## interstitial O in the subsurface of Si-terminated NbSi₂(101̄2), most favorable subsurface site in the top 2.15 Å for the most weakly adsorbed atom at a coverage of 9.8 O atoms per nm² (10 per supercell), the rest left on the surface
rev-vdW-DF2 results
remark: the layer reconstructs the surface, and other reconstructions may be lower; metastable, as a structure with another adatom moved lies lower
height of O relative to the top atomic plane of the clean surface: -0.85 Å
distance from the oxygen atom to its nearest silicon neighbor: 1.64 Å
distance from the oxygen atom to its nearest niobium neighbor: 2.13 Å
minimum separation between this O and the remaining O adatoms: 2.56 Å
Bader net atomic charge Q(O): -1.46 e

## rearranged, fluorinated (1̄11) surface of monoclinic HfO₂ with fluorine on it, after adsorbing 4.6 molecules of HF per square nanometer, surface unit cell of 1.31 nm²
r²SCAN+rVV10 results
remark: a rebuilt layer, which a real surface needn't reach; from a provisional projection
bond-averaged ICOHP before surface treatment for the surviving backbonds to F and O of a surface Hf atom to which the treatment attaches 1 new F: -3.93 eV
bond-averaged ICOHP after surface treatment for the surviving backbonds to F and O of a surface Hf atom with 1 newly attached F: -3.82 eV

## Sr in place of Hf at the head-to-tail 90° domain wall on (011) in polar orthorhombic (Pca21) HfO2, a twin that exchanges b and c, by the operation (a,c,b), charge -2, defect at (0, 0, 0) of the non-polar parent's cell, one defect per 74 Å² of wall
PBEsol on r²SCAN+rVV10 geometries results
remark: not checked against measurements; the periodic cell distorts the wall's potential step; uncorrected for its images' field, which can attract the wall
energy difference between the two domains (absolute value): 0.000 eV

## bare AlSb(110), reaction PH3(g) → PH2* + H* (dissociative adsorption; PH2 goes to the Al atom and H to the Sb atom) at two bonded surface atoms (bare Al and bare Sb), surface cell area 1.61 nm²
transition-state theory on HSE06-D3(BJ)//r²SCAN+rVV10 results
remark: r2SCAN+rVV10 missed its lab check on barriers
log10(rate/s⁻¹) per free site from the gas at 1 Torr, 400 °C: 0.5
log10(rate/s⁻¹) per free site from the gas at 1 Torr, 550 °C: 0.9
log10(rate/s⁻¹) per free site from the gas at 1 Torr, 700 °C: 1.3
base-10 logarithm of the rate constant (s⁻¹) at 400 °C, with the adsorbed state as the initial state: 2.6
base-10 logarithm of the rate constant (s⁻¹) at 550 °C, with the adsorbed state as the initial state: 4.5
base-10 logarithm of the rate constant (s⁻¹) at 700 °C, with the adsorbed state as the initial state: 5.8

## the aqueous cleavage of the Si-O bond of SiF3-OSiH3 (a cluster model of SiO2) by OH⁻, 2 further explicit waters, etchant at 1 mol/L, associative path
PBE0-D3(BJ)/SMD//B3LYP-D4 results
remark: this method missed its lab check; the change with temperature is unreliable
common logarithm of the transition-state theory (TST) rate per bond per second in 1 molar etchant at 80 °C: 2.3

## m-phase ZrO₂ with P21/c symmetry, coherent with the (101) plane of the polar phase at +1% biaxial strain, in its own most stable orientation
LDA results
remark: not checked against measurements
relative energy with respect to the ferroelectric Pca2_1 film: 75.4 meV per formula unit

## hexafluoroacetylacetone (enol) adsorbed on hydroxylated rutile SnO2(110), with 4.7 terminal OH and 4.7 bridging OH per nm², molecular adsorbate, areal density 0.78 nm⁻²
RPBE-D3//r²SCAN+rVV10 results
remark: not checked against measurements; depends on the slab's thickness
ΔE_ads (negative means binding): -0.53 eV

## amorphous oxide with a metal composition of In:Ga:Zn = 1:2:1, Ga atom (bonded to 4 O; 3.21 Å from the defect) at interstitial H (charge -1; as H on metal; nearest metals Ga at 1.5 Å, Zn at 2.3 Å, Ga at 3.1 Å, Ga at 3.2 Å and Ga at 3.2 Å)
r²SCAN results
remark: not checked against measurements; a learned potential made the glass; usually not the lowest form at this charge; without the cell's charged background, about 0.2 eV higher per unit of positive charge; with the core hole its sign may differ
initial-state Ga 1s core-level shift (CLS) from the mean Ga binding energy in the defect-free film: -0.05 eV
Ga 1s binding energy shift in the initial-state approximation, relative to the same atom without the defect: 0.49 eV

## Zr substituting for Al at the Σ5 (210)[001] symmetric tilt grain boundary in CsCl-type NiAl, GB coverage: 1 Zr/(0.37 nm²), loading: tension along the GB normal, T: 0 K, lateral lattice: fixed, bicrystal: 88 sites, min. width: 5.7 Å, GB spacing: 14 Å
r²SCAN results
average transverse stress at the stress maximum along the load axis, positive in tension: 10.7 GPa
shear stress on the boundary plane at the highest normal stress: 0.0 GPa

## reaction intermediate for Ge–O bond cleavage by OH⁻ in the GeO₂ cluster model Ge(OGeH₃)₂(OH)-OGeH₃ in aqueous solution, 3 further explicit waters, etchant at 1 mol/L, associative path; at this point: adduct
B3LYP-D4/C-PCM results
d(Ge–O) for the bond to the leaving group: 1.825 Å

## bond-breaking step that turns adsorbed RuH₂(PF₃)₃ into adsorbed RuH(PF₃)₃ plus hydrogen adatom on Al/Ru-terminated RuAl(110)
harmonic transition-state theory on r²SCAN+rVV10//rev-vdW-DF2 results
remark: the same calculation in rev-vdW-DF2 missed its lab check on barriers; the slab's lower magnetic state isn't used
log10 k_f(200 °C) in s⁻¹: 13.0
log10 k_f(300 °C) in s⁻¹: 13.1
log10 k_f(400 °C) in s⁻¹: 13.1
log10 of the site-normalized backward rate constant in s⁻¹ at unit coverages, 300 °C: 10.1

## reaction Hf(NH)F₄* + H* → Hf(NH)F₃* + HF* on the Hf/N-terminated HfN(100) surface
harmonic transition-state theory on rev-vdW-DF2 results
remark: this method missed its lab check on barriers; freeing the products takes more than this barrier; only an estimate, as no saddle converged; a reactant or product has no intact minimum
log10 k_fwd (s⁻¹ per site, unit coverages) at 200 °C: -18.8
log10 k_fwd (s⁻¹ per site, unit coverages) at 300 °C: -13.2
log10 k_fwd (s⁻¹ per site, unit coverages) at 400 °C: -9.2